[TASK] O_i near the SiO2/4H-SiC(11-20) interface, 1.4 Å into the 4H-SiC from interface 1, bonded to 2 Si at charge +2, bonded to 3 Si at charge -2 (remark: one site in one model; includes a wider rearrangement of the stack; its rebonding leaves an atom further out short of a bond; the defect moves or rebonds away from this site; the same calculation in HSE06 missed its lab check): ε(+1/0) − E_VBM, 4H-SiC = 0.58 eV